When YS2 [P21/c] is calculated with G0W0@r²SCAN, the G0W0-corrected r2SCAN minimum direct band gap is 3.83 eV and the G₀W₀/r²SCAN gap difference E_g(direct) − E_g(fundamental) is 0.14 eV.
When the (100) tetragonal Bi2Mg8Te5 surface [I-4m2] is calculated with r²SCAN+rVV10, the E_surf is 0.53 J m-2.
We ran r²SCAN+rVV10 on trigonal WSb2F [P-3] and found that its calculated energy band gap is 0.00 eV.
When ScIrH3 [Cmcm] is calculated with the RPA on formation and cohesion (on r²SCAN's orbitals), the ACFDT-RPA formation energy is -0.54 eV atom⁻¹ and the RPA atomization energy per atom is 4.17 eV atom⁻¹.